The reaction Si2H6(g) → SiH3* + SiH3* (dissociative adsorption; SiH3 goes to the Si atom and SiH3 to the Ge atom) at two neighbouring rebonded atoms at a step's foot (bare Si and bare Ge) on otherwise H-covered Si(001)-2×1 with rebonded SB steps (4.73 nm² cell) was studied in transition-state theory on HSE06-D3(BJ)//r2SCAN+rVV10 (remark: r2SCAN+rVV10 missed its lab check on barriers), where its lg(k/s⁻¹), adsorbed state → TS, at 800 °C equals 10.5 and its lg(k/s⁻¹), adsorbed state → TS, at 1000 °C equals 10.8.
Diffusion of interstitial Li in Ti2N (space group P42/mnm, no. 136) was studied in PBEsol on r2SCAN geometries (remark: not checked against measurements; too small to resolve in some methods), where its migration energy along [001] equals 0.02 eV and its barrier to long-range 3D migration equals 1.19 eV.
The (111) surface of RhAl (space group Pm-3m) (15.5 Å slab, with a stepped cut in a cell of 4.21 × 7.29 Å, for the Rh atom 1.54 Å below the outermost atom) was studied in r2SCAN, where its Bader charge equals -2.25 e and its shortest rhodium-aluminum distance equals 2.503 Å.
Within scalar-relativistic r2SCAN, a pair of neutral Zr and Tc atoms in vacuum (lowest electronic state found, spin-unrestricted) (remark: spin-contaminated, so the true ground state's may differ) is found to have a net number of unpaired spins at a separation of 0.4 Å of 1, a net number of unpaired spins at a separation of 0.45 Å of 1 and a net number of unpaired spins at a separation of 2 Å of 1.
the aqueous cleavage of the Sn-O bond of Sn(CH3)(OH)2-OSn(OH)2CH3 (a cluster model of a tin-oxo resist) by Cl⁻ (3 further explicit waters, etchant at 1 mol/L, a path on which the metal first binds the new group) was studied in LC-ωPBE-D3(BJ)/SMD//B3LYP-D4 (remark: this method missed its lab check; the change with temperature is unreliable; the metal has fewer neighbors than in many solids, so may react far more easily than its film; the metal may hold too few waters; ωB97M-V's barriers on metals are below measured ones; forms with a further bridge, which can be much lower, were left out), where its log10 of the reaction rate per bond in 1/s from the Eyring equation at 80 °C with 1 M etchant equals 8.3.
Within HSE06-D3(BJ)//r2SCAN+rVV10 with a CCSD(T) cluster correction, the etch step (*N)2(*NH)SiF + HF(g) + NH3(g) → (*N)2SiF2···*NH2 + NH3(g) (HF adding across the Si-N back bond (to *NH), with NH3 as the proton's relay) on β-Si3N4(0001) with a mixed termination of 6.0 NH and 6.0 F per nm² (1.50 nm² cell) (remark: r2SCAN+rVV10 missed its lab check on barriers) is found to have a reaction barrier measured from the adsorbed initial state of 1.30 eV, a ΔE‡ measured from the separated reactants of 0.29 eV, a reverse barrier height measured from the adsorbed product state of 0.41 eV and an overall activation energy (maximum energy rise from any state to any later state, desorption included) of 1.35 eV.
Within HSE06 (relaxed in HSE06), interstitial N2 in low-density a-InGaZnO4 (5.24 g/cm³) (at a site beside a void where it rests at charge 0 as an N2 molecule, with N bonded to no metal, and N bonded to no metal, Fermi level at the conduction band minimum, against N2 gas) (remark: a learned potential made the glass; not checked against measurements; without dispersion; one site in one model) is found to have a formation energy at charge 0 of 0.43 eV.
Within r2SCAN+rVV10, monoclinic (P21/c) ZrO2 with Ge on 12.5% of the cation sites, the dopants successively filling adjacent cation planes perpendicular to the polar phase's b axis (stress-free, Zr28Ge4O64 cell) (remark: not checked against measurements; the monoclinic phase is strongly distorted) is found to have a bulk modulus (Voigt–Reuss–Hill average) of 200 GPa and a Hill shear modulus, GH of 88 GPa.
Bis(cyclopentadienyl)dimethylhafnium adsorbed on a full inhibitor layer of butylphosphonic acid (bound by BuPO3H2 + OH* → PC4H10O3* + H2O; 3.4 per nm²), less one molecule per cell, on OH-terminated amorphous SiO2 (4.1 OH nm⁻²) (1.45 nm² cell, gas at 10 Pa) was studied in transition-state theory on rev-vdW-DF2//r2SCAN+rVV10 (remark: not checked against measurements; one patch of a glass that a learned potential made; the slab has a lower form; with estimated vibrations), where its lg θeq for molecular adsorption at 250 °C, with no reactions considered equals -7.4.
Within optB88-vdW//r2SCAN+rVV10, the reaction HfI4 → HfI3* + I* at a full inhibitor layer of butanal (bound by butanal → C4H7O* + ½ H2; 3.8 per nm²) on bare (0001) face of ruthenium (1.57 nm² cell) (remark: not checked against measurements; the inhibitors move aside, over an unknown barrier) is found to have a ΔE_rxn (separated reactants → adsorbed products) of -2.41 eV.
A N substitutional on S in 2H-WS2 (space group P63/mmc, no. 194) (2H polytype, at the measured lattice, charge -1, atom: S with 3 W at 2.41 to 2.42 Å and 1 N at 2.76 Å, 2.8 Å from the defect) was studied in r2SCAN, where its ground-state partial charge on sulfur from Bader analysis equals -0.68 e and its Bader charge difference Δq of S (defective minus pristine crystal) equals 0.01 e.
Within harmonic transition-state theory on RPBE//rev-vdW-DF2, O2* → 2 O* on Ni/Si-terminated NiSi(111) (remark: it probably has a faster way to split) is found to have a log10 kf(200 °C) in s⁻¹ of 12.8, a log10 kf(300 °C) in s⁻¹ of 12.8, a log10 kf(400 °C) in s⁻¹ of 12.8, a log10 of the reverse rate constant in s⁻¹ at 300 °C, per site at unit coverages of -21.8 and a log10 of the reaction probability per incident gas molecule at 300 °C of 0.0.
Li on an interstitial site at the deformation-type I2 stacking fault on (0001) in CdS (space group P63mc, no. 186) (charge +1) was studied in r2SCAN, where its QTAIM charge of Li at the energetically most favorable site in the fault equals 0.88 e, its distance between lithium and its closest atom at the energetically most favorable site in the fault equals 2.451 Å, its Bader charge of Li far from the fault equals 0.90 e and its dNN(Li) far from the fault equals 2.459 Å.
Within RPBE//r2SCAN+rVV10, the reaction CoCp2 → Co(C5H5)* + C5H5* (CoCp2 = bis(cyclopentadienyl)cobalt) on bare Co(0001) (0.84 nm² cell) (remark: r2SCAN+rVV10 missed its lab check on barriers; crowded by its periodic images; from a constrained structure, not a true saddle; the adsorbed molecule has a nearly broken bond) is found to have an energy barrier with respect to the adsorbed state of 0.30 eV.
the gas-phase reaction ReO3Me + HF → ReO3F + CH4 was studied in PBE0-D3(BJ), where its absolute wavenumber of the transition state's imaginary normal mode equals 931 cm⁻¹, its F-H distance of the breaking bond at the TS equals 1.225 Å, its Re-C distance of the breaking bond at the TS equals 2.329 Å, its C···H separation in the TS structure for the nascent bond equals 1.313 Å and its Re···F separation in the TS structure for the nascent bond equals 2.118 Å.
Fd-3m Si_(1−x)Sn_x with x = 0.463% (2.3×10²⁰ substitutional Sn atoms per cm³) (periodic array of neutral dopants, at the undoped r2SCAN lattice, no spin-orbit coupling) was studied in TASK on r2SCAN geometries (remark: not checked against measurements), where its impurity potential seen by electrons 0.00 eV from EC at a crystal momentum transfer of 0.39 Å⁻¹ (rms matrix element × V_cell) equals 12 eV Å³.
Within LAK on r2SCAN geometries, an O atom (of a hydroxyl; neighbours Ga at 1.90 Å (which has 3 O), Ga at 2.02 Å (5 O); H at 0.976 Å; 0.98 Å from the defect) at an O vacancy holding two H (charge +2; as one H on metal and a hydroxyl; the missing O was bonded to 2 Ga and 2 Zn; nearest metals Ga at 1.8 Å, Zn at 2.6 Å, Zn at 2.9 Å, Ga at 3.0 Å and Zn at 3.1 Å) in gallium zinc oxide (amorphous, 1 Ga per 1 Zn) (remark: such values missed their lab check; a learned potential made the glass) is found to have a C_Q (e²qQ/h) of ¹⁷O of 6.94 MHz and an asymmetry parameter of the nuclear quadrupole interaction of 0.78.
Within DD-PBE0 on HSE06 geometries, a defect pair of a C substitutional on O and a N substitutional on O in corundum (Al2O3) (charge +1, spin 1, about C1 symmetry, nucleus: Al with 5 O at 1.86 to 1.98 Å and 1 N at 1.96 Å, 2.76 Å from the atom with the most spin) (remark: the ground state is unsure; the isotropic part lacks core polarization) is found to have a ²⁷Al Fermi contact coupling A_iso of 36.4 MHz and a ²⁷Al anisotropic hyperfine constant b (A∥ = a + 2b) of 2.90 MHz.
Cl substituting for Si at the coincidence interface of C54 TiSi2(001) with Si-terminated 3C-SiC(111) (substituting on the most compressed Si site, one solute atom per 0.59 nm², matched at 3:7 surface cells, rotated by 10.7°, SiC strained by 1.6% and 1%, with a the shortest axis and c the longest) was studied in r2SCAN (remark: not checked against measurements; an idealized interface, with no sites tried inside the SiC), where its energy change on moving the solute from a substitutional site in bulk TiSi2 to the segregation site equals -0.35 eV.
The reaction Si-O + H2O → Si-OH + H-O of one molecule with one Si-O bond in phosphosilicate glass (P/Si molar ratio 0.125, simulated as Si32P4O74) (mean over 3 typical bonds) was studied in rev-vdW-DF2 on r2SCAN+rVV10 geometries (remark: barely checked against measurements; the glass is a bond-switching model; probably about 0.2 eV too low, to judge by coupled cluster on molecules), where its activation barrier ΔE‡ referenced to the molecule's most stable precursor state at the bond equals 1.63 eV.
Within ωB97M-V/SMD//B3LYP-D4, the aqueous cleavage of the Si-Si bond of Si(OH)-Si at a corner of a ten-atom cage cut from silicon and capped with H, as on a (111) face (a cluster model of silicon) by water (3 further explicit waters, in pure water, associative path) (remark: this method missed its lab check) is found to have a reactant-complex free energy at 25 °C, referenced to the free reactants of 15.1 kJ mol⁻¹, a Gibbs free energy of the first intermediate (adduct) relative to the separated reactants at 25 °C of 87.6 kJ mol⁻¹, a relative free energy of the bond-cleaved second intermediate bearing a new group on its center (25 °C, sum of isolated reactants set to zero) of 102.5 kJ mol⁻¹ and a ΔG of the product complex vs. separated reactants (25 °C) of -63.5 kJ mol⁻¹.
Within PBEsol, oxygen vacancy in TaN(001)/a-HfO2/TaN(001) stack (+4.8 O/nm²) (2.0 Å from the electrode's outer plane at interface 2, at a site bonded to 2 Hf + 1 Ta, 8.0×10¹³ per cm²) (remark: one site in one model; the defect moves or rebonds away from this site) is found to have a number of electrons transferred from the defect to the electrode (Bader) of 1.09.
The reaction AsH3(g) → AsH2* + H* (dissociative adsorption) at the two atoms of one dimer (bare As and bare As) on bare GaAs (001) slab with a c(4×4)β surface reconstruction (the dimer is the middle one of its block, 1.28 nm² cell) was studied in r2SCAN+rVV10 (remark: other bonds change too), where its ZPE(product) − ZPE(separated reactants) equals 0.03 eV.
Within r2SCAN+rVV10 with HSE06 band edges, a Na substitutional on Mo in 2H-MoS2 is found to have an acceptor ionization energy (0/-1) of 0.24 eV and a (0/-1) defect level below the bottom of the conduction band of 1.23 eV.